First-principles data

formula & space group & theory & remark & ΔEf [eV atom⁻¹] & measured \\
\hline
Ag2ZnSnS4 & Pmc21 & PBEsol+D3 & doubtful: it includes the strain energy of another functional's geometry & -0.4 & - \\
Sr3Zn3Si2Ge & R32, no. 155 & optPBE-vdW & - & -0.5 & - \\
Zr3PdPt3As4 (zirconium palladium platinum arsenide) & Cm, no. 8 & r2SCAN meta-GGA & - & -0.9 & - \\
Cs4CuBr3 (cesium copper bromide) & Cmmm, no. 65 & HSE06 hybrid DFT & - & -1.4 & - \\
RuRh3 & I4/mmm & PET-OMat-S (machine-learned potential) & - & 0.0 & - \\
intermetallic Ta2NbW3Mo6 & Immm, no. 71 & DFT (PBEsol) & - & -0.1 & - \\
Pb4S3Se & Pmmn & WC & doubtful: it includes the strain energy of another functional's geometry & -0.6 & - \\
polar orthorhombic zirconium dioxide & - & r2SCAN+D3(BJ)-ATM & - & -3.8 & ZrO2 (monoclinic, P21/c): formation enthalpy = -261.5 kcal/mol (298 K) \\